DFT results

formula; symmetry; theory; magnetic moment per atom [Bohr magnetons per atom]
SbAsSe3; P21/c; r2SCAN+D4; 0.00
rhombohedral AgHg4Se5; R3m; r²SCAN; 0.00